r2SCAN meta-GGA run on HfV3O6 (space group R-3), (0001) in-plane biaxial strain of -2.4% finished: volume = 11.5 Å^3/atom